Crystal	Symmetry	Case	Method	Remark	Energy relative to the P2/m order with 46% unlike pairs [meV/atom]
HfK2Se4Sn	#65	P2/m order with 62% unlike pairs	HSE06	doubtful: it includes the strain energy of another functional's geometry	275.4
As2BrClSr4	#2	-	HSEsol	doubtful: it includes the strain energy of another functional's geometry	34.05